PET-OMat-S (machine-learned potential) run on GaAlAsSb (P3m1, #156), (112̄0) facet, 6.3 Å thick finished: surface energy γ = 0.49 J/m2
LDA run on Zr₃CN₂ (P3̄m1, #164), (101̄0) facet, 11.3 Å thick (remark: doubtful: it includes the strain energy of another functional's geometry) finished: surface energy γ = 3.16 J/m2